Simulation summary

crystal	system	method	mixing enthalpy ΔH_mix with respect to HfPtS2Te2 and HfPtSe2Te2 in the same 2D structure [meV/atom]
HfPtSeSTe2	isolated sheet	GGA-PBE	-22.09